Computed values

Calculations on the reaction WOF4* → WOF3* + F* on Si-terminated tetragonal WSi2(112) precovered with 3.2 N(CH3)2 per nm² (1.24 nm² cell) with r²SCAN+rVV10//rev-vdW-DF2 (remark: the same calculation in rev-vdW-DF2 missed its lab check on clean surfaces' barriers; any barrier to entering the layer is left out; DFT didn't follow the whole path) yield an apparent activation energy relative to the gas-phase reactant of -0.36 eV.